| Compound | Symmetry | Case | Functional | Remark | Result | measured |
|---|---|---|---|---|---|---|
| Pb3SSeTe | P3m1, No. 156 | - | DFT-r2SCAN | doubtful | directional harmonic mean hole mass ⟨1/mh*⟩⁻¹ 0.139 m₀ | - |
| Pb3SnTi2O9 | Cmm2, No. 35 | - | DFT-PBEsol | - | directional harmonic mean hole mass ⟨1/mh*⟩⁻¹ 0.548 m₀ | - |
| thallium bromide | F-43m, No. 216 | in the unit cell of TlCl | DFT-PBE | - | directional harmonic mean hole mass ⟨1/mh*⟩⁻¹ 1.228 m₀ | unstrained TlBr (cubic, Pm-3m): hole mass = 0.7 m_e (polaron) |
| Cd3Zn3S5Se | P3m1 | - | WC | - | directional harmonic mean hole mass ⟨1/mh*⟩⁻¹ 0.330 m₀ | - |
| NbSeI2 | - | 2D sheet | AM05 | doubtful | directional harmonic mean hole mass ⟨1/mh*⟩⁻¹ 5.334 m₀ | - |
| NaCl-type strontium selenide | - | (001) biaxial strain, ε = +1% | DFT-PBEsol | - | directional harmonic mean hole mass ⟨1/mh*⟩⁻¹ 0.406 m₀; E_strain 1.977 meV atom⁻¹; average in-plane stress (tensile positive) 1.099 GPa | - |
| ordered WSe0.25Te1.75 | Pm, No. 6 | - | rVV10 | doubtful | directional harmonic mean hole mass ⟨1/mh*⟩⁻¹ 1.347 m₀ | - |
| GeSiO4 | I-4 | - | DFT-PBEsol | doubtful | directional harmonic mean hole mass ⟨1/mh*⟩⁻¹ 5.464 m₀ | - |
| AlBN2 | Amm2, No. 38 | at 1 GPa | DFT (LDA) | doubtful | directional harmonic mean hole mass ⟨1/mh*⟩⁻¹ 1.657 m₀ | - |
| InGaSTe | Pm, No. 6 | - | DFT-r2SCAN | - | directional harmonic mean hole mass ⟨1/mh*⟩⁻¹ 1.426 m₀ | - |
| Mg3HgSTe3 | Pmm2, No. 25 | under uniaxial strain of +0.5% in the [100] direction | LAK | - | directional harmonic mean hole mass ⟨1/mh*⟩⁻¹ 0.465 m₀ | - |
| LaYAl2O6 | P4/mmm, No. 123 | at 20 GPa | DFT-PBEsol | doubtful | directional harmonic mean hole mass ⟨1/mh*⟩⁻¹ 0.810 m₀ | - |
| SnGe2SiO8 | C2/m | +0.5% uniaxial strain along [001] | PBE+D3(BJ) | - | directional harmonic mean hole mass ⟨1/mh*⟩⁻¹ 1.460 m₀ | - |
| InGaO3 | R3c, No. 161 | (11-20) biaxial strain, ε = -1.5% | PW91 | doubtful | directional harmonic mean hole mass ⟨1/mh*⟩⁻¹ 1.536 m₀ | - |
| Ca2SbTaO6 | I4/m, No. 87 | at 4 GPa | DFT-PBE | - | directional harmonic mean hole mass ⟨1/mh*⟩⁻¹ 0.375 m₀ | - |
| Li2GaAlO4 | P2/m, No. 10 | at 7.5 GPa | DFT-PBE | doubtful | directional harmonic mean hole mass ⟨1/mh*⟩⁻¹ 1.721 m₀ | - |
| Cs2IBr | Fm-3m | - | WC | doubtful | directional harmonic mean hole mass ⟨1/mh*⟩⁻¹ 1.020 m₀ | - |
| LuGaAl2O6 | R3 | -1.2% biaxial strain in the (10-10) plane | PBE+D3 | doubtful | directional harmonic mean hole mass ⟨1/mh*⟩⁻¹ 3.040 m₀ | - |
| Sc3NO3 | R-3m | - | DFT-PBEsol | doubtful | directional harmonic mean hole mass ⟨1/mh*⟩⁻¹ 0.804 m₀ | - |
| InGa4AlN6 | P3m1 | -1% uniaxial strain along [0001] | DFT-PBEsol | - | directional harmonic mean hole mass ⟨1/mh*⟩⁻¹ 0.621 m₀; E_strain 1.249 meV atom⁻¹; uniaxial stress (tension positive) -3.257 GPa | - |
| Mg3Zn3S5Se | P3m1 | -2.25% uniaxial strain along [11-20] | DFT-r2SCAN | - | directional harmonic mean hole mass ⟨1/mh*⟩⁻¹ 0.476 m₀; E_strain 2.740 meV atom⁻¹; uniaxial stress (tension positive) -1.783 GPa | - |
| 4H-zinc sulfide | - | +1.5% biaxial strain in (0001), no Poisson relaxation | DFT-PBEsol | - | directional harmonic mean hole mass ⟨1/mh*⟩⁻¹ 0.386 m₀; E_strain 4.496 meV atom⁻¹; average in-plane stress (tensile positive) 2.651 GPa | unstrained ZnS (phase not stated): hole mass = 0.59 m_e |
| Fe2TaNbO8 | Imm2, No. 44 | - | DFT-PBEsol | not the ground state; doubtful: the gap is so narrow that the bands may be inverted | directional harmonic mean hole mass ⟨1/mh*⟩⁻¹ 2.274 m₀ | - |
| ordered AlP0.5As0.5 | R3m, No. 160 | - | DFT-PBE | - | directional harmonic mean hole mass ⟨1/mh*⟩⁻¹ 0.282 m₀ | - |